Computed values

The band of the antisymmetric Si-N stretch of NH2 bonded to two Si (one mode per cell) at the reacting site before the step N-MoCl4* + NH3 → N-MoCl3(NH2)* + HCl (earlier: MoCl5 binds at N-H and loses Cl as HCl; one surface proton had also moved) on β-Si3N4(0001) covered with NH2 (6.0 nm⁻²) and NH (6.0 nm⁻²) (simulation cell of 1.5 nm²) was studied in PBEsol, where its average bond length for the stretching mode equals 1.829 angstrom.
The band of the antisymmetric Si-O stretch of O bonded to two Si (one mode per cell) at the reacting site before the step O-SiMe3* + BCl3 → O-BCl2* + SiMe3Cl (earlier: SiMe3(NMe2) binds at O-H and loses NMe2 as HNMe2) on α-cristobalite SiO2(101) with a single-silanol density of 4.9 nm⁻² (simulation cell of 1.6 nm²) was studied in PBEsol, where its average bond length for the stretching mode equals 1.637 angstrom.
Within r²SCAN+rVV10, the band of the Al-O stretch of OH bonded to Al (5 modes per cell) on hydroxylated alpha-Al2O3 (1-102) carrying 4.1 × 10¹⁴ terminal and 4.1 × 10¹⁴ bridging OH per cm² (simulation cell of 1.2 nm²) is found to have an average bond length for the stretching mode of 1.789 angstrom and an interatomic force constant along the bond axis, from the Cartesian Hessian of 13.5 eV/Å².
The band of the Ta-O stretch of O bonded to Hf and Ta (one mode per cell) at the reacting site after the step O-H* + TaCl5 → O-TaCl4* + HCl on hydroxylated m-HfO2(-111) with 2.3 terminal and 2.3 bridging OH groups per nm² (simulation cell of 1.3 nm²) was studied in rev-vdW-DF2 (remark: the product may have lower forms), where its average bond length for the stretching mode equals 1.826 angstrom.
Within rev-vdW-DF2, the band of the Si-H stretch of SiH bonded to three Si (the lower in wavenumber of 2 such; one mode per cell) at the reacting site after the step SiH3CH3(g) → SiH3* + CH3* (at two bonded surface atoms (bare Si and bare Si)) on (110)-oriented silicon with hydrogen surface termination outside the reaction site (simulation cell of 1.3 nm²) (remark: the product may have lower forms) is found to have an average bond length for the stretching mode of 1.508 angstrom.
The band of the antisymmetric Mo-O stretch of O bonded to In and Mo (one mode per cell) at the reacting site after the step MoO2Cl2 → MoO2Cl* + Cl* on adsorbate-free InP(110) (simulation cell of 1.5 nm²) was studied in rev-vdW-DF2 (remark: the product may have lower forms), where its average bond length for the stretching mode equals 1.734 angstrom.
The band of the antisymmetric C-H stretch of CH3 bonded to C (4 modes per cell) at the reacting site after the step ZnEt2 → ZnEt* + Et* on bare Ru(0001) surface (simulation cell of 1.0 nm²) was studied in r²SCAN+rVV10 (remark: the product may have lower forms), where its average bond length for the stretching mode equals 1.095 angstrom and its interatomic force constant along the bond axis, from the Cartesian Hessian equals 29.4 eV/Å².
The band of the C-C stretch of CH bonded to two C (mixed with the bend of CH bonded to two C; bend of CH bonded to two C and two Co; the 3rd highest in wavenumber of 4 such; one mode per cell) at the reacting site after the step aniline → NHPh* + H* (aniline dissociates at a bond to H) on bare Co(0001) surface (simulation cell of 0.8 nm²) was studied in PBEsol (remark: the product may have lower forms), where its average bond length for the stretching mode equals 1.442 angstrom.
Within HSE06-D3(BJ), the band of the antisymmetric C-H stretch of CH3 bonded to N (the highest in wavenumber of 3 such; one mode per cell) at the reacting site after the step Hf(NMe2)4 → Hf(NMe2)3* + NMe2* on adsorbate-free AlN(10-10) (simulation cell of 0.9 nm²) (remark: the product may have lower forms) is found to have an average bond length for the stretching mode of 1.091 angstrom.
The band of the O-H stretch of hydrogen-bonded OH bonded to Si (11 modes per cell) at the reacting site before the step O-H* + HfCl4 → O-HfCl3* + HCl on 4H-SiC(0001) slab with one OH adsorbed on every first-layer Si atom (simulation cell of 1.0 nm²) was studied in r²SCAN+rVV10 (remark: an idealized termination), where its average bond length for the stretching mode equals 0.971 angstrom, its interatomic force constant along the bond axis, from the Cartesian Hessian equals 45.4 eV/Å² and its dHB(H···O) equals 2.14 angstrom.
Within PBEsol, the band of the O-H stretch of OH bonded to Ga (one mode per cell) at the reacting site after the step O-HfCl3* + H2O → O-HfCl2(OH)* + HCl (earlier: HfCl4 binds at O-H and loses Cl as HCl) on amorphous InGaZnO4 with a surface OH density of 6.9 nm⁻² (simulation cell of 1.2 nm²) (remark: one small patch, and a learned potential made the glass; other bonds also changed, which the equation doesn't show; the product may have lower forms) is found to have an average bond length for the stretching mode of 0.971 angstrom.
The band of the O-H stretch of hydrogen-bonded OH bonded to Ti (the higher in wavenumber of 2 such; one mode per cell) on hydroxylated anatase TiO2(001) with 4.7 terminal OH groups per nm² (simulation cell of 1.3 nm²) was studied in PBEsol (remark: the real surface's full reconstruction is left out), where its average bond length for the stretching mode equals 1.026 angstrom.